DFT results

Formula	Space group	Method	Remark	Formation energy [eV per atom]	experiment
Sc₆Bi₃TeSe₂	C2/m	LDA	doubtful: it includes the strain energy of another functional's geometry	-1.1	-
NbMoTe4	P-6m2	PET-MAD-S 1.6 (machine-learned potential)	doubtful: it includes the strain energy of another functional's geometry	-0.4	-
Y4Al2O	I4/mmm	HSE06	-	-1.1	-
Mg2PtAg	P4/mmm	PET-MAD-S 1.6 (machine-learned potential)	-	-0.6	-
HgCd₄Se₄Te	Imm2	AM05	doubtful: it includes the strain energy of another functional's geometry	-0.5	-
K2NiF4-type Ca₂SiO₄	I4/mmm	rMS-RPBEl	-	-2.8	Ca2SiO4 (phase not stated): formation enthalpy = -538.5 kcal/mol (298 K)
Sn₂Se₃	R-3m	rVV10	-	-0.4	-
Cu5Ga	Cmmm	r²SCAN+D3(BJ)-ATM	-	-0.1	-
B2Al2P3As	P3m1	r²SCAN+rVV10	-	-0.3	-
NaAgIn2S4	I-4	vdW-DF3-opt2	-	-0.7	-
Ti2SSeTe2	Pm	HSE06+D3(BJ)	-	-1.1	-
Zr₅In	Cmmm	LDA	doubtful: it includes the strain energy of another functional's geometry	-0.2	-
ScOBr	Imma	HSE06+D3(BJ)	-	-3.0	-
SrCa₂Te₃	P-3m1	LDA	-	-1.7	-
TaSi	I4₁md	r²SCAN+SOC	doubtful: it includes the strain energy of another functional's geometry	-0.1	-
NaTlI₂	R3m	LDA	-	-1.1	-